Simulation summary

According to DFT-PBEsol, CdIn2Sn6 in Immm has a heat of formation of 0.02 eV/atom. According to MS-PBEl, the Cu_{In}^{×} defect in InCu3O2 in Ibam (36-atom cell, from the pure elements) (remark: doubtful: it includes the strain energy of another functional's geometry) has a defect formation energy of 0.33 eV. According to DFT-PBEsol, Ta10IrPd in P-1 has a density of states within about 0.4 eV of the Fermi energy of 0.671 states/eV per atom, a polycrystalline shear modulus in the Voigt-Reuss-Hill approximation of 82.15 GPa, an aggregate Young's modulus Y (VRH) of 220.0 GPa, a highest zone-center phonon frequency of the computed cell of 191.2 1/cm, an alloy formation enthalpy from the C2/m parent compounds Ta5Pd and Ta5Ir of -2.421 meV atom⁻¹ and a Hill-averaged Poisson ratio of 0.339. At the r2SCAN+rVV10 level, a (10-10)-oriented CsNiI3 surface in P63/mmc (20.5 Å film) (remark: not the ground state) shows an IP of 4.84 eV. According to DFT (r2SCAN), S substituting for As (site 3 of 5) in In4Al4As5Sb3 in Cm (1 in 10) has a unit cell dimension a of 28.13 Å, a b lattice parameter of 4.287 Å, a lattice parameter c of 7.442 Å, an average bond length at the dopant site (4 nearest neighbors) of 2.656 Å and a relative change in volume per atom of 0.251 %. At the MS-PBEl level, a (11-20)-oriented LaPdSi surface in P63/mmc (6.3 Å film) shows a theoretical band gap of 0.00 eV. At the r2SCAN+D3(BJ) level, the As_{Se} defect (site 1 of 2) in PtSSe in C2/m (1 in 8) shows a theoretical energy gap between occupied and unoccupied states of 0.000 eV. At the vdW-DF2 level, the Va_{Zn}^{×} defect (site 2 of 3) in Mg3Cd2Zn3O8 in P3m1 (48-atom cell, from the pure elements) (remark: doubtful: it includes the strain energy of another functional's geometry) shows a defect formation energy of 5.64 eV. According to HSE12s, a (110)-oriented Sr6GeN2 surface in C2/m (9.5 Å film) has a density of states within about 0.2 eV of the Fermi energy of 0.556 states/eV per atom. At the DFT (r2SCAN) level, a (010)-oriented IrPdSi2 surface in P21/m (5.3 Å film) shows a density of states within about 0.2 eV of the Fermi energy of 0.352 states/eV per atom. According to HSEsol, the (11-20) surface of SrYAu2Zn2 in P-3m1 (6.8 Å film) has a theoretical band gap of 0.00 eV. According to hybrid DFT (HSE06), the Ir_{Rh} defect in BaRh2P2 in I4/mmm (1 in 10) has a density of states within about 0.4 eV of the Fermi energy of 0.434 states/eV per atom.